DD-r2SCANH predicts that ScInN2 [Pmmn] (-2% uniaxial strain along [001]) has a calculated bandgap energy of 2.98 eV.
r2SCAN+D4 gives CuSrO$_{6}$I [No. 149] a calculated bandgap energy of 1.17 eV.
DFT (LDA) predicts that ordered Sr$_{1.5}$Ca$_{0.5}$Ag$_{3}$In [No. 6] has an electronic density of states near the Fermi level (within about 0.4 eV) of 0.552 states/eV per atom.
WC predicts that PdNiPt$_{8}$ [No. 83] (+1.6% isotropic strain within the (001) plane) has a calculated bandgap energy of 0.00 eV.
DFT-PBEsol predicts that GaAg$_{2}$BS$_{4}$ [No. 82] has an electron effective mass m* of 0.19 m₀.
DFT-PBEsol predicts that GaPd2Cu [Fm-3m] has a mean atomic volume of 13.5 Å^3/atom.
MACE-MPA-0 (machine-learned potential) predicts that PtCoY$_{2}$B [No. 123] (+1.5% isotropic strain within the (110) plane) has an elastic strain energy of 5.100 meV per atom and an average in-plane stress (σ$_{xx}$ + σ$_{yy}$)/2 (tensile > 0) of 2.860 GPa.
DFT-PBEsol gives Al$_{2}$GaAuLa [No. 44] an electronic density of states near the Fermi level (within about 0.2 eV) of 0.258 states/eV per atom, a G$_{Hill}$ of 47.01 GPa, a polycrystalline Young's modulus (Hill) of 120.5 GPa, an isotropically averaged Drude plasma energy of 4.112 eV, a ρ × λ (directional average) of 21.92 10⁻¹⁶ Ω m² and a ν (Hill average) of 0.282.
OFR2 predicts that WSb2 [I4/mcm] has an electronic density of states near the Fermi level (within about 0.4 eV) of 0.633 states/eV per atom.
HSE12 gives ordered Si$_{0.5}$Ge$_{0.5}$ [No. 12] (pressurized to 2 GPa) a calculated bandgap energy of 1.24 eV. As measured, Si0.5Ge0.5 (alloy, amorphous) has an optical gap of 1.45 eV (film, hydrogenated a-Si,Ge:H, about 50 at.% Ge, glow discharge, Tauc plot).
DFT-r2SCAN predicts that PbMn$_{3}$ [No. 63] (remark: doubtful) has a bulk modulus of 58 GPa.
DFT-r2SCAN predicts that In2Ga2AlAs3P2 [Cm] has an electron effective mass m* of 0.08 m₀.
DFT (LDA) predicts that PtCo$_{2}$Nb [No. 225] has a magnetic moment of 0.15 μ_B/atom.
DFT-PBEsol predicts that HfTiCAs [No. 187] has a calculated bandgap energy of 0.00 eV.
HSE12 gives Pb$_{2}$Na$_{2}$S$_{3}$ [No. 12] (under uniaxial strain of -0.75% in the [001] direction) a calculated bandgap energy of 2.11 eV.
DFT-r2SCAN predicts that ordered In$_{0.6}$Ga$_{0.4}$N [No. 160] has a mean atomic volume of 13.9 Å^3/atom.